Simulation summary

Compound; Case; Method; Remark; Oxygen-17 quadrupolar coupling C_Q [MHz]
amorphous InGaZnO4 (cooled at 3 K/ps); "O atom (bonded to 2 In, 1 Ga and 1 Zn; 3.05 Å from the defect) at an O vacancy holding two H (charge +2; as one H on metal and a hydroxyl; the missing O was bonded to 3 In and 1 Zn; nearest metals In at 2.1 Å, In at 2.1 Å, In at 2.6 Å, Zn at 2.7 Å and Ga at 3.2 Å)"; LAK on r2SCAN geometries; "such values missed their lab check; a learned potential made the glass; the sign means little, as η is near 1"; 1.79